compound; system; functional; remark; result
AgCuS (010) (Cmcm)/CaSnO3 (010) (Pnma) junction; -; r²SCAN+rVV10 with HSE06 band edges; -; "valence band offset of AgCuS with respect to CaSnO3 2.52 eV; conduction band offset of AgCuS with respect to CaSnO3 -0.56 eV"
substitutional C on the N site at the Pt(001)/GaN(0001) interface; 1.42×10¹⁴ per cm²; HSE06; "the reference site may not be converged; an idealized interface; the same calculation in r2SCAN failed its lab check on Si and Ge"; ΔE_seg (GaN bulk → interface) -1.00 eV
CaMg2N2 (0001) (P-3m1)/BN (0001) (P6_3/mmc) interface; -; r²SCAN+rVV10; -; "work of separation 0.33 J m-2; smallest cross-interface atomic separation 2.99 Å; interfacial dipole energy 0.71 eV"
F-43m AlAs(110) on R-3m NiBr2(0001); -; r²SCAN+rVV10; -; "work of separation 0.18 J m-2; smallest cross-interface atomic separation 3.64 Å; interfacial dipole energy -0.01 eV"